Simulation summary

| formula | system | method | remark | work function [eV] |
|---|---|---|---|---|
| VOCl | sheet, +2% biaxial strain in its plane | PBEsol | - | 5.3 |
| SnSTe | sheet | PBE | - | 5.2 |
| HfSnSe4 | sheet | PBEsol | - | 5.8 |
| Se4 V1 W1 | atomically thin sheet, same cell size and shape as WMoSe4 | PBEsol | - | 5.4 |
| Ge1 Sc2 Se1 Te3 | atomically thin sheet | HSE06 | doubtful | 5.0 |
| Re1 S1 Se3 W1 | atomically thin sheet, under an in-plane biaxial strain of +3% | r²SCAN | doubtful | 4.3 |
| WSe2 (tungsten diselenide) | atomically thin sheet, under an in-plane biaxial strain of +2.4% | r²SCAN | - | 5.3 |
| S2 Sn1 Te2 Zr1 | atomically thin sheet, under an in-plane biaxial strain of -0.75% | WC | doubtful | 4.9 |
| TaTe2 (tantalum ditelluride) | atomically thin sheet | revPBE | - | 4.3 |
| S2 Se2 V1 W1 | atomically thin sheet, same cell size and shape as NbWS2Se2 | PBEsol | doubtful | 5.5 |
| C (carbon) | atomically thin sheet | r²SCAN | doubtful | 4.3 |
| TiNI (titanium nitride iodide) | atomically thin sheet, uniaxial ε = +4% along the shortest lattice translation | PBEsol | - | 5.6 |
| NbO2 (niobium dioxide) | atomically thin sheet, +1.6% uniaxial strain along the shortest lattice vector, other dimensions fixed | rev-vdW-DF2 | doubtful: the cells may differ in a second way, such as a distortion that only some of them made, so their differences needn't come from the stated change | 7.7 |
| TiSe2 (titanium diselenide) | atomically thin sheet | PBE | - | 5.4 |
| Cr1 Ge2 Te6 W1 | atomically thin sheet, under an in-plane biaxial strain of +4.8% | PW91 | doubtful | 4.7 |
| Re1 S4 W1 | atomically thin sheet | PBE | - | 4.3 |